{"compound": "an O vacancy near the interface of amorphous SiO2 on amorphous InGaZnO4", "system": "2.2 Å into the amorphous InGaZnO4 from interface 2", "method": "HISS", "remark": "one site in one model; one charge is only metastable; the glass itself may hold the carrier; includes a wider rearrangement of the stack; an unsure charge correction; a lower structure may be missing; the same calculation in HSE06 missed its lab check", "transition level above valence band of amorphous InGaZnO4 (+2/+1) [eV]": 3.95}